1. AsIn4P3 (P-43m, cubic), interstitial hydrogen atom, growth conditions most conducive to defect formation: r2SCAN+rVV10 with HSE06 band edges (remark: further charges may be stable) formation energy at the VBM for charge state +1 0.90 eV, formation energy at the VBM for charge state -1 2.97 eV
2. Sr2CeO4 (distrontium cerate) (Pbam, orthorhombic), (110) surface plane, top layer Sr, then O: DFT-r2SCAN energy of occupied surface states above the valence band maximum 0.21 eV, direction-averaged surface stress (tensile positive) -0.2 N/m
3. MgTi0.375Ge0.625O3 (R-3, rhombohedral), substitutionally disordered alloy: DFT-r2SCAN ΔHf -2.67 eV atom⁻¹
4. PoSe6Ti2 (C2/m, monoclinic): r2SCAN+rVV10 mean atomic volume 25.3 Å³ per atom
5. Cu2MgSiTe4 (I-42m, tetragonal), magnesium-on-copper antisite defect, growth conditions most conducive to defect formation: r2SCAN+rVV10 with HSE06 band edges (remark: further charges may be stable) formation energy at the VBM for charge state +1 0.07 eV
6. diamond cubic silicon, indium substitutional: DFT-HSE06 (remark: shallow levels aren't counted) highest stable charge state 0 e, minimum stable defect charge q -1 e
7. CoGeO3 (cobalt metagermanate) (C2/c, monoclinic), (010) surface plane, top layer 2 O, then Co: r2SCAN+U Δz of surface O (positive away from the slab center) -0.05 Å
8. cation-ordered wurtzite N4WZn3, interstitial hydrogen atom: r2SCAN with HSE06 band edges (−/+) charge transition level above the VBM 2.60 eV, (−/+) charge transition level below the CBM 1.25 eV
9. HgTe2Zn (P-4m2, tetragonal), fluorine-on-tellurium substitution: DFT-HSE06 (−/+) charge transition level above the VBM 0.74 eV, (−/+) charge transition level below the CBM 0.23 eV
10. (110) C15 Co2Zr surface (Fd-3m, cubic), top layer half a layer of Co, then ZrCo: DFT-r2SCAN vacuum work function 4.07 eV
11. AsLaNNi2 (Cmcm, orthorhombic), neutral nickel monovacancy, Ni-rich regime: DFT-r2SCAN unrelaxed formation energy E_f 1.12 eV, net moment change 0.0 μ_B
12. CdSb2Si (I-42d, tetragonal), indium-on-cadmium substitution, growth conditions most conducive to defect formation: r2SCAN+rVV10 with HSE06 band edges formation energy at the VBM for charge state +1 0.01 eV, formation energy at the VBM for charge state 0 0.94 eV, formation energy at the VBM for charge state -1 2.25 eV
13. TbPtSb (F-43m), Se on Sb's site, in the growth that favours it most: r2SCAN with HSE06 band edges (remark: further charges may be stable) formation energy at the VBM for charge state +1 1.19 eV, formation energy at the VBM for charge state 0 2.00 eV
14. Ba2CaWO6 (barium calcium tungstate) (I4/m, tetragonal), potassium-on-barium substitution: r2SCAN with HSE06 band edges (−/0) charge transition level above the VBM 0.96 eV, (−/0) charge transition level below the CBM 3.36 eV
15. Na4Pt3TiO8 (C2/m), Ti vacancy: r2SCAN with HSE06 band edges (4−/3−) charge transition level above the VBM 1.84 eV, (4−/3−) charge transition level below the CBM 0.32 eV
16. CuNbO3 (P21/c), (001) surface, ending in half a plane of Cu2O2 over 2 O, Nb, Nb, 2 O and Cu2O2: DFT-r2SCAN Δz of surface Cu (positive away from the slab center) -0.23 Å, Δz of surface O (positive away from the slab center) 0.09 Å
17. O10Si3SrY2 (P-1, triclinic), zirconium-on-yttrium substitution, crystallographic site 2i, (x, y, z) = (0.34, 0.24, 0.69): r2SCAN with HSE06 band edges PL FWHM (300 K, hole capture, initial charge 0) 0.75 eV
18. AlV3O9 (C2/c), Si on Al's site, in the growth that favours it most: r2SCAN with HSE06 band edges (remark: further charges may be stable) formation energy at the VBM for charge state +1 -1.80 eV, formation energy at the VBM for charge state 0 1.25 eV
19. La5Pt2 (C2/c), (110) surface, ending in La over LaPt: DFT-r2SCAN specific surface energy 0.91 J/m²
20. RuP2O7 (P-1), (010) surface, ending in O over O, from the bulk band edges: DFT-HSE06 electron affinity χ 7.73 eV
21. α-tungsten monoboride (I4_1/amd, tetragonal), dilute carbon-on-boron substitution: DFT-r2SCAN solution energy referenced to the solute chemical potential at saturation 2.70 eV, volume change -0.9 Å³ per solute atom
22. (100) Al3GaO6 surface (P-1, triclinic), top layer 2 O, then 2 Al: DFT-r2SCAN computed Eg,surf 3.08 eV
23. (111) MoNbO4 surface (Cmmm, orthorhombic), top layer 2 O, then NbMo: r2SCAN+U Δz of surface O (positive away from the slab center) -0.02 Å
24. CdZnSe (88.6% Cd) (P6_3mc, hexagonal), substitutionally disordered alloy: r2SCAN+rVV10 mean separation between nearest-neighbor cadmium and selenium atoms 2.64 Å, mean separation between nearest-neighbor zinc and selenium atoms 2.47 Å